DFT results

Within PBEsol, Zn_Ag (next to 5 Ag and 7 Au) in monoclinic intermetallic Au₇Ag₅ in C2/m (on 1 of 15 sublattice sites) is found to have an energy of substitution of -0.3 eV.
Within PBEsol, Bi_Ni in tetragonal PdNiGe (palladium nickel germanide) in P4/nmm (on 1 of 8 sublattice sites) is found to have an energy of substitution of 4.6 eV.
Pt_Pd (next to 2 Cu, 3 In and 7 Pd) in monoclinic intermetallic Pd₄CuIn in C2/m (on 1 of 24 sublattice sites) was studied in PBEsol, where its energy of substitution equals 0.1 eV.
Y_Sc (9-fold site) in orthorhombic Sc₄N₂Te₃ in Pnma (on 1 of 16 sublattice sites) was studied in PBEsol, where its energy of substitution equals -0.1 eV.
Bi_Ge in monoclinic ordered Ge₀.₅Si₂Sn₀.₅C₂ in Cm (on 1 of 5 sublattice sites) was studied in HSE06, where its energy of substitution equals 2.0 eV.
Cd_Zn (4-fold site) in orthorhombic Zn₂HfO₄ (zinc hafnium oxide) in Imma (on 1 of 8 sublattice sites) was studied in LDA (remark: doubtful: it includes the strain energy of another functional's geometry), where its energy of substitution equals 0.9 eV.
Within PBEsol, Mn_Co in hexagonal intermetallic WMoIr₃Co₃ in P-6m2 (on 1 of 9 sublattice sites) is found to have an energy of substitution of 0.0 eV.
Within r2SCAN, Cu_Zn (site 5 of 5) in rhombohedral Mg₂Zn₅S₆Se in R3m (on 1 of 15 sublattice sites) is found to have an energy of substitution of 2.1 eV.